Calculated properties

crystal; symmetry; case; functional; remark; result
tetragonal Fe5Ga7; I4mm; -; DFT-PBEsol; -; computed bandgap 0.0 eV
rhombohedral Sc2MnZrO6; R3; on the lattice of Sc2MnTiO6; DFT-PBEsol; -; total magnetic moment per atom 0.5 μ_B/atom
tetragonal Sc4SnSiS2; I-4m2; -; DFT-PBEsol; -; "ρ 4.122 g cm⁻³; mean NN distance 2.622 Å; lattice constant a 5.424 Å; unit cell dimension c 10.70 Å; avg. NN distance at the Sc site (6 neighbors) 2.701 Å"
In4AlP4Sb; Imm2; -; DFT-r2SCAN; without LO-TO splitting; maximum zone-center phonon frequency (no LO-TO splitting) 394 cm⁻¹